vdW-DF-C09 run on FeCoF4 in Cmmm, -1.6% uniaxial strain along [010] finished: min. optical phonon freq. at Γ (imag. as negative) = -40.94 cm⁻¹
MACE-MPA-0 (machine-learned potential) run on InScGaAlO6 in R3, no. 146 finished: formation energy = -2.60 eV/atom
PBE+D3(BJ) run on AlB2As3 in P-6m2, at 8 GPa finished: a-axis lattice constant = 3.318 angstrom, c lattice constant = 19.57 angstrom, density = 4.864 g cm⁻³, nearest-neighbor distance averaged over all atoms = 2.056 angstrom, smallest first-neighbour distance of boron = 1.916 angstrom, longest B–X distance (X = first-shell neighbor) = 2.082 angstrom
DFT-PBE run on In2SiO5 in Pnma, no. 62 finished: m_h* (harmonic average over directions) = 3.808 m0